First-principles data

r2SCAN run on TaAgSeS2 (Cmcm) finished: formation energy referenced to the Cmcm phases of AgTaS3 and AgTaSe3 = 17.63 meV per atom